Calculated properties

Calculations on Ce6IrO12 (R-3) with HSE06 yield a computed band gap of 0.00 eV.

Calculations on Rh2Ni3 (Immm) (-1.5% biaxial strain parallel to (100)) with PBEsol yield a volume of 11.5 Å³/atom.

With HSEsol, we obtain for Ta2MoGa (P4/mmm) a computed band gap of 0.00 eV.

Calculations on Sn4Se7S (R3m) with DD-r²SCANH yield a computed band gap of 1.35 eV.

With MACE-MPA-0 (machine-learned potential), we obtain for Au6As2O6SeS (R3) a formation energy of -0.44 eV/atom.

With r²SCAN, we obtain for Cd4MgS4Se (R3m) (+2.4% biaxial strain in the (11-20) plane, other dimensions held) (remark: doubtful) a mean electronic relative permittivity of 5.330 and a long-wavelength refractive index (mean over directions) of 2.309.

Calculations on wolframite-type GaTaO4 with G0W0+BSE (remark: doubtful: the k-points may have missed a band edge, or a crossing of bands) yield a binding energy of the lowest direct exciton of 0.568 eV.

With LDA, we obtain for Ti2Mo2Rh (I4/mmm) a density of states within about 0.2 eV of the Fermi level of 0.483 states/eV per atom.